An O atom (bonded to 3 Ga at 1.83 to 1.90 Å) in InGaZnO4 (amorphous, low density, 5.53 g/cm³) (pristine, quenched model 7) was studied in HSE06 on r2SCAN geometries (remark: such values missed their lab check; a learned potential made the glass), where its ¹⁷O C_Q equals 4.55 MHz.